| Formula | Symmetry | Method | Result |
|---|---|---|---|
| AgAlSnSe4 | I-4 | DFT-LDA | theoretical smallest direct gap 1.031 eV |
| BeCuAgGeSe4 | I-4 | hybrid DFT (HSE06) | formation energy -0.4 eV per atom |
| Lu2YAlO6 | R-3 | DFT (PBEsol) | εs 15 |
| ZnAu2Pd | I-4m2 | BEEF-vdW | average volume per atom 17 Å³/atom |